Calculated properties

triclinic AlGa4NP4 in P1 was studied in DFT (LDA) (remark: doubtful: it includes the strain energy of another functional's geometry), where its formation energy equals -0.46 eV/atom.

triclinic BiSbSe4 in P-1 was studied in rev-vdW-DF2, where its formation energy equals -0.23 eV/atom.

Au2In in I4/mcm was studied in DFT-r2SCAN, where its formation energy equals -0.16 eV/atom.

Sn6Ge2Te5Se3 in Immm was studied in DFT-r2SCAN, where its formation energy equals -0.22 eV/atom.

tetragonal In3Ga2As2Sb3 in I-4m2 was studied in DFT-PBEsol, where its formation energy equals -0.11 eV/atom.

monoclinic iron(II,III) sulfide (Fe3S4) in C2/m was studied in BLYP, where its formation energy equals -0.32 eV/atom.

Within rev-vdW-DF2, triclinic Zn2HgSe3 in P1 is found to have a formation energy of -0.39 eV/atom.

Within MACE-MPA-0 (machine-learned potential), monoclinic Ca8Ga2Si in C2/m is found to have a formation energy of -0.29 eV/atom.

orthorhombic Ni5Si2 in Cccm was studied in DFT-r2SCAN, where its formation energy equals -0.43 eV/atom. In experiments on Ni5Si2 (P321), the formation enthalpy is -302 kJ/mol (298 K).

A two-dimensional (2D) nanosheet of monoclinic TaMo2S6 in Cm (1L) was studied in r²SCAN+D3(BJ), where its formation energy equals -1.04 eV/atom.

PdPt3Sn8 in Pm-3m was studied in LAK (remark: doubtful: it includes the strain energy of another functional's geometry), where its formation energy equals -0.29 eV/atom.

Within DFT-r2SCAN, monoclinic PbSn5Se6 in C2/m is found to have a formation energy of -0.45 eV/atom.